Q: What does r²SCAN+rVV10 give for Sb on In's site in free-standing monolayer InSe (remark: such values missed their lab check)?
A: The charge-state transition level (1-/0) referenced to the VBM is 2.10 eV, the charge-state transition level (1-/0) under the CBM is -0.03 eV, the vacuum-referenced (0/-1) charge transition level is -4.17 eV, the charge-state transition level (2-/1-) referenced to the VBM is 2.72 eV, the charge-state transition level (2-/1-) under the CBM is -0.65 eV and the vacuum-referenced (-1/-2) charge transition level is -3.55 eV.

Task: estimate the r2SCAN result for a B substitutional adjacent to a Fe interstitial in diamond cubic Si (lowest-energy configuration for each charge state) (remark: one charge would lose its carrier to a band).
Answer: charge-state transition level (0/1+) referenced to the VBM -0.14 eV, dε(+1/0)/dP, referenced to the VBM -12 meV/GPa and pressure coefficient of the (+1/0) transition level relative to the conduction band, as depth below the CBM -6 meV/GPa

Task: estimate the harmonic transition-state theory on optB88-vdW//rev-vdW-DF2 result for the reaction Ti(CH2)* → Ti* + CH2* on Si-terminated C49-TiSi2(021) (axes a < c < b) (remark: the same calculation in rev-vdW-DF2 missed its lab check on barriers; the saddle has no imaginary mode on a rigid slab; an earlier saddle may be higher).
Answer: log10 of the forward rate constant in s⁻¹ at 200 °C 9.7, log10 of the forward rate constant in s⁻¹ at 300 °C 10.3, log10 of the forward rate constant in s⁻¹ at 400 °C 10.7 and lg(k_rev/s⁻¹) at 300 °C, site-normalised, unit coverages 10.0

Task: estimate the ωB97M-V//ωB97X-D3(BJ) result for dissociative ionization of gaseous AlCl(NH2)2 into Al(NH2)2 + Cl⁺ + 2 e⁻ by electron impact (remark: not checked against measurements).
Answer: thermochemical threshold at 0 K 18.35 eV

Task: estimate the harmonic transition-state theory on rev-vdW-DF2 result for the reaction CH3CH2CH3* → CH3CHCH3* + H* on Al-terminated γ-TiAl(110) (remark: this method missed its lab check on barriers).
Answer: log10 of the forward rate constant in s⁻¹ at 200 °C -2.0, log10 of the forward rate constant in s⁻¹ at 300 °C 0.4, log10 of the forward rate constant in s⁻¹ at 400 °C 2.1, lg(k_rev/s⁻¹) at 300 °C, site-normalised, unit coverages 2.2 and log10 γ at 300 °C, γ = reaction probability per gas-surface collision -12.6

Task: estimate the RPBE ΔSCF on r²SCAN+rVV10 geometries result for a surface Mo atom (bonded to O and 10 Mo, and to 2 C of the adsorbate; 0.9 Å below the adsorbate-free surface's top heavy atom) beside intact adsorbed CoCp(CO)2 on Mo(110)-(2×1)-O (θ = 1/2, 3-fold hollow sites) (adsorption density 0.89 nm⁻²) (remark: its lab check passed, but had no case like this).
Answer: molybdenum 3d5/2 electron binding energy below the Fermi level after calibration against a single experimental peak 228.29 eV and Mo 3d5/2 binding energy shift relative to the substrate peak 0.40 eV

Task: estimate the B3LYP-D4/C-PCM with no outer waters result for [NiCl3(H2O)3]− in water (octahedral, spin multiplicity 3).
Answer: max. harmonic vib. freq. 3773 cm-1

Q: What does harmonic transition-state theory on optB88-vdW//rev-vdW-DF2 give for the reaction Cu(Cp)* + H* → Cu* + CpH* on Al-terminated θ-CuAl2(001) (remark: the same calculation in rev-vdW-DF2 missed its lab check on barriers; the surface itself rearranges; the saddle is only one stage's, and another may be higher; DFT didn't follow the whole path)?
A: The lg(k_rev/s⁻¹) at 300 °C, site-normalised, unit coverages is 4.1.

Task: estimate the optB88-vdW//rev-vdW-DF2 result for the reaction Ru(EtCp)(dmpd)* → Ru(CH3C(CH)CHC(CH2)CH3)(EtCp)* + H* on Ru(0001) precovered with 7.5 NH per nm² (1.59 nm² cell, dmpd: 2,4-dimethylpentadienyl) (remark: the same calculation in rev-vdW-DF2 missed its lab check on clean surfaces' barriers).
Answer: ETS − EIS, with the adsorbed reactant as initial state 0.88 eV

Task: estimate the LAK on r²SCAN geometries result for a Zn atom (bonded to 4 O; 3.72 Å from the defect) at an O vacancy (charge +2; the missing O was bonded to 3 In and 1 Zn; nearest metals In at 2.2 Å, Zn at 2.3 Å, In at 2.4 Å, In at 2.6 Å and Ga at 3.1 Å) in amorphous InGaZnO4 (a-InGaZnO4) (remark: such values missed their lab check; a learned potential made the glass).
Answer: ⁶⁷Zn quadrupolar coupling constant C_Q 22.4 MHz

Task: estimate the r²SCAN+rVV10 result for the reaction MoCl5 → MoCl4* + Cl* at a full inhibitor layer of butylamine (bound by BuNH2 → C4H10N* + ½ H2; 6.1 per nm²) on clean tungsten (110) surface (simulation cell cross-section 1.48 nm²) (remark: not checked against measurements; the top may be a constrained point on the way into the layer).
Answer: apparent barrier (transition state vs. separated reactants) 1.00 eV and change in transition-state energy on inhibition, inhibited minus uninhibited, most favourable site on each surface 7.76 eV

Q: What does transition-state theory on r²SCAN+rVV10 give for the reaction [C6H6N]* + MoCl5 → Cl* + [C6H6N]MoCl4 at a full inhibitor layer of aniline (bound by aniline + OH* → C6H6N* + H2O; 4.2 per nm²) on Cu2O(100) with 5.6 bridging OH/nm² (model of native copper oxide) (A = 1.43 nm², P = 10 Pa) (remark: not checked against measurements; a surface atom is drawn up, over an unknown barrier; from a constrained structure, not a true saddle; its electronic state is in doubt; with estimated vibrations)?
A: The log10 of the fraction of impinging molecules that react at 400 °C is -11.4.